Simulation summary

[HSE06 ΔSCF on r²SCAN+rVV10 geometries] hydroxylated wurtzite ZnO(0001) with a bridging OH density of 5.6 × 10¹⁴ cm⁻², surface Zn atom (bonded to 3 O, and to C of the adsorbate; 1.0 Å below the adsorbate-free surface's top heavy atom) beside reacted AlMe3 (split into C2H6Al (on O) and CH3 (on Zn)), adsorption density 0.92 nm⁻² (remark: its lab check passed, but had no case like this; the slab has an unscreened polarization field; the slab's own field lowers the top's lines by roughly 0.2 eV against the substrate's; other products may be lower): core-level Zn 2p3/2 binding-energy shift (relative to the substrate's own line) = -0.34 eV